DFT results

Q: What does RPBE//r2SCAN+rVV10 give for the etch step (*Si)3Si• + BCl3(g) → (*Si)3SiCl + BCl2(g) (the dangling bond taking Cl from BCl3) on Si(111) with a single hydrogen atom chemisorbed on each first-layer silicon atom (1.15 nm² supercell) (remark: r2SCAN+rVV10 missed its lab check on barriers; a state is metallic, and so sensitive to the k-mesh; semilocal DFT tends to lower or remove radicals' barriers)?
A: The E(TS) − E(adsorbed reactants) is 0.86 eV and the overall activation barrier including desorption (largest uphill energy difference from any state to a later one) is 1.20 eV.

Task: estimate the r2SCAN result for an In atom (bonded to 6 O; 3.35 Å from the defect) at interstitial H (charge -1; as a hydroxyl; nearest metals Ga at 2.3 Å, Ga at 2.8 Å, In at 3.3 Å, In at 3.3 Å and In at 3.6 Å) in a-InGaZnO$_4$ model prepared by cooling at 270 K/ps (remark: such values missed their lab check, which had only other elements; a learned potential made the glass; metals trap two of the electrons, and in HSE06 such forms are almost never as stable as charge +1).
Answer: ¹¹⁵In C_Q -183 MHz and η$_Q$ 0.75

Task: estimate the r2SCAN-D4//ωB97X-D3(BJ) result for the gas-phase dissociation GeCl3(OEt) → GeCl2(OEt) + Cl (remark: not checked against measurements).
Answer: bond dissociation energy (BDE) at 0 K 3.78 eV

Task: estimate the transition-state theory on rev-vdW-DF2//r2SCAN+rVV10 (no better than guessing on published processes) result for the initial uptake of (cyclopentadienyl)tris(dimethylamido)hafnium after the inhibitor 1,2,4-triazole (100 Pa; a full layer wherever it stays) on clean copper (111) versus OH-terminated amorphous SiO$_2$ (4.1 OH/nm²) (P$_{prec}$ = 10 Pa) (remark: this method missed its lab check on sticking probabilities; first steps on ideal surfaces, not a film's selectivity; one patch of a glass that a learned potential made; the slab has a lower form; this approach missed its lab check on selectivity; uptake on Cu(111) is rough).
Answer: log10[uptake rate on Cu(111) / uptake rate on SiO$_2$] at 150 °C -8.2, log10[uptake rate on Cu(111) / uptake rate on SiO$_2$] at 250 °C -7.9 and log10[uptake rate on Cu(111) / uptake rate on SiO$_2$] at 350 °C -7.6

Q: What does r2SCAN+rVV10 on rescaled rev-vdW-DF2 geometries give for the Pd_Si defect 0.3 Å beneath the Ni/Si-terminated (111) surface of NiSi (lattice parameters b < a < c, Pd moves off the lattice site on relaxation) (remark: the same calculation in rev-vdW-DF2 missed its lab check on pure metals)?
A: The formation energy of substitutional Pd on the Si site (referenced to the elemental solids) is 0.67 eV and the impurity segregation energy, E(this site) − E(same site type 4.9 Å deep) is -0.78 eV.

Task: estimate the RPBE//r2SCAN+rVV10 result for α-quartz SiO$_2$(0001) after exchange of 4.9 O/nm² for F at a F:O ratio of 2:1, starting from the bare siloxane termination (surface unit cell of 1.44 nm²) (remark: a rebuilt layer, which a real surface needn't reach).
Answer: modification-induced vacuum level shift, measured against the potential deep inside the slab 0.57 eV

Q: What does scalar-relativistic r2SCAN give for an isolated neutral He–I atom pair (lowest state found, referenced to the free atoms) (remark: not checked against measurements)?
A: The interaction energy at a separation of 1.4 Å is 6.416 eV, the interaction energy at a separation of 1.5 Å is 4.641 eV, the interaction energy at a separation of 1.6 Å is 3.371 eV, the interaction energy at a separation of 1.8 Å is 1.781 eV, the interaction energy at a separation of 2 Å is 0.932 eV and the interaction energy at a separation of 2.2 Å is 0.479 eV.

Task: estimate the r2SCAN+rVV10//rev-vdW-DF2 result for RhCl(CO)$_2$ adsorbed on Rh(111) already carrying 23.8 B adatoms per square nanometre (1.01 nm² surface supercell) (remark: the same calculation in rev-vdW-DF2 missed its lab check on clean surfaces; the surface itself rearranges; an adsorbed state may be short-lived; it may split as it lands; the layer has a lower arrangement that the search missed; the slab's lower magnetic state isn't used).
Answer: binding energy to the surface (negative if bound) -4.34 eV and weakening of adsorption relative to the clean surface (positive if weaker) -0.21 eV